Computed values

1. interstitial O atom near the interface of Al₂O₃ with GaN(0001), interface 2: N-polar GaN (0001̄) vs. amorphous Al₂O₃, site 2.9 Å inside the Al₂O₃, bonded to 2 Al + 1 O when charged 0, to 4 Al when charged -2: HISS (remark: one site in one model; shallow levels aren't counted; its depth differs with its charge) stable charge with the Fermi level at the VBM of GaN 0.00 e, stable charge with the Fermi level at the CBM of GaN -2 e
2. V_N–F pair near the Si₃N₄/GaN heterointerface on the polar faces, Ga-face (0001) GaN/a-Si₃N₄ interface 1, 1.2 Å into the Si₃N₄: HISS (remark: one site in one model; shallow levels aren't counted) stable charge with the Fermi level at the VBM of GaN 2 e, stable charge with the Fermi level at the CBM of GaN 0.00 e
3. Ga vacancy-2H complex in the near-interface region of Al₂SiO₅ on GaN(0001), 3.5 Å inside GaN from interface 1, Al₂SiO₅/GaN on the (0001) Ga face: HSE06 (remark: one site in one model; shallow levels aren't counted; includes a wider rearrangement of the stack) stable charge with the Fermi level at the VBM of GaN 5 e, stable charge with the Fermi level at the CBM of GaN -1 e
4. Ga dangling bond (backed by three N) with Si in place of the Ga near the interface of SiO2 on GaN(1-100), within GaN, 0.6 Å from interface no. 1: HSE06 (remark: one site in one model; shallow levels aren't counted) stable charge with the Fermi level at the VBM of GaN 2 e, stable charge with the Fermi level at the CBM of GaN 0.00 e
5. near-interface Ga vacancy in a pseudomorphic Al₀.₂₅Ga₀.₇₅N/GaN(0001) heterostructure, 3.5 Å into the Al₀.₂₅Ga₀.₇₅N from interface 2, the N-face (0001̄) of GaN against Al₀.₂₅Ga₀.₇₅N, site bonded to 4 N: r2SCAN (remark: one site in one model; shallow levels aren't counted) stable charge with the Fermi level at the VBM of GaN 0.00 e, stable charge with the Fermi level at the CBM of GaN -3 e